DFT results

* NH2/NH-terminated amorphous Si3N4 (4.3 NH2/nm², 4.3 NH/nm²), bis(N,N'-diisopropylacetamidinato)manganese adsorbed, A = 2.33 nm² per cell: transition-state theory on ωB97M-V//r2SCAN+rVV10 (remark: not checked against measurements; one patch of a glass that a learned potential made; the adsorbed molecule has a nearly broken bond; the slab has a lower form) Arrhenius activation energy of molecular desorption (250 °C) 1.50 eV, log10 of the rate constant of molecular desorption in s⁻¹ (150 °C) 3.8, log10 of the rate constant of molecular desorption in s⁻¹ (250 °C) 7.2, log10 of the rate constant of molecular desorption in s⁻¹ (350 °C) 9.5, log10 of the rate constant of molecular desorption in s⁻¹ (450 °C) 11.1
* bare Ru(0001), trihydrido(trimethylamine)aluminium adsorbed on a full inhibitor layer of butanethiol (bound by BuSH → C4H9S* + ½ H2; 5.7 per nm²), less one molecule per cell,, 1.57 nm² cell: transition-state theory on r2SCAN+rVV10 (remark: not checked against measurements; with estimated vibrations) Arrhenius activation energy of molecular desorption (250 °C) 0.36 eV, log10 of the prefactor of molecular desorption in s⁻¹ (250 °C) 16.4, log10 of the rate constant of molecular desorption in s⁻¹ (150 °C) 12.1, log10 of the rate constant of molecular desorption in s⁻¹ (250 °C) 12.9